DFT results

rev-vdW-DF2 run on Si/Ti-terminated (131) surface of C54-type TiSi2 containing one Mo-on-Ti point defect 4.6 Å deep, cell edges a₀ < b₀ < c₀ (remark: this method missed its lab check on pure metals) finished: E_f(Mo_Ti) with respect to solid Mo and Ti = 0.23 eV
BEEF-vdW on rescaled rev-vdW-DF2 geometries run on sulfur replacing one silicon atom 2.3 Å beneath the tetragonal MoSi2(110) surface terminated by molybdenum and silicon (remark: the same calculation in rev-vdW-DF2 missed its lab check on pure metals) finished: substitution energy of S for Si (S referenced to gas-phase H2S minus H2, Si to solid Si) = 1.18 eV, E_seg (vs. equivalent site 4.5 Å deep, negative when this site is preferred) = -0.22 eV